Calculated properties

formula  system  method  remark  result
substrate-free Hf0.5Zr0.5O2 film 6 cation layers thick, cut parallel to the (100) plane of the monoclinic P21/c crystal  strained +3% along both in-plane axes, Hf and Zr on alternating atomic planes, nothing adsorbed  r²SCAN+rVV10  not checked against measurements  mean bond length of O bound to 2 cations (at the surface) 1.98 Å; mean Bader charge of O bound to 2 cations (at the surface) -1.21 e; mean bond length of O bound to 4 cations (at the surface) 2.28 Å; mean Bader charge of O bound to 4 cations (at the surface) -1.38 e
a free-standing (010) film of 6 cation layers cut from polar orthorhombic (Pca21) ZrO2  polar axis c, 1×2 cell, bare  r²SCAN+rVV10  not checked against measurements  mean bond length of O bound to 2 cations (at the face with the higher vacuum level) 1.97 Å; mean Bader charge of O bound to 2 cations (at the face with the higher vacuum level) -1.23 e; mean bond length of O bound to 3 cations (at the face with the higher vacuum level) 2.13 Å; mean Bader charge of O bound to 3 cations (at the face with the higher vacuum level) -1.36 e; mean bond length of O bound to 4 cations (at the face with the higher vacuum level) 2.26 Å; mean Bader charge of O bound to 4 cations (at the face with the higher vacuum level) -1.38 e